DFT results

α-cristobalite SiO2(101) surface with 4.9 single silanol groups per nm², C atom (in C2H5S; bonded to 3 H and C) of the adsorbed product of the step OH* + EtSH → SEt* + H2O, coverage 0.61 per nm² | r2SCAN+rVV10 (remark: the product may have lower forms) | carbon–hydrogen bond length: 1.09 Å | internuclear distance of the carbon-carbon bond: 1.52 Å | z − z(top heavy atom of the adsorbate-free surface): 1.1 Å